DFT results

At the GGA-PBEsol level, Cs2BaCd2Te4 in C2/m (remark: doubtful) shows a hole mass (harmonic mean over directions) of 0.660 m_e. According to GGA-PBEsol, AlHgCdAgTe4 in #82 has a hole mass (harmonic mean over directions) of 0.195 m_e, a shear modulus (Hill average) of 15.64 GPa, a Young's modulus (Hill average) of 42.10 GPa, a highest zone-centre vibration of the computed cell of 295.3 cm⁻¹, an energy of mixing from AgHg2AlTe4 and AgCd2AlTe4 in the I-42m structure of 0.865 meV/atom and a Poisson's ratio (Hill average) of 0.346.